DFT results

r²SCAN on HSE06 geometries predicts that O on N's site next to a vacancy of N in wurtzite AlN (P63mc) (charge -1, spin 1/2, about Cs symmetry, nucleus: Al with 4 N at 1.88 to 1.91 Å, 3.44 Å from the atom with the most spin, mean of 2 alike) (remark: the sign means little, as η is near 1) has a quadrupole coupling constant CQ(²⁷Al) of -2.72 MHz.
r²SCAN on HSE06 geometries gives the C(Al)-O(i) associate in α-Al2O3 (charge 0, spin 1/2, about C1 symmetry, nucleus: Al with 6 O at 1.80 to 2.02 Å, 1.86 Å from the atom with the most spin) (remark: this charge is never the stable one; the sign means little, as η is near 1) a quadrupole coupling constant CQ(²⁷Al) of 7.51 MHz.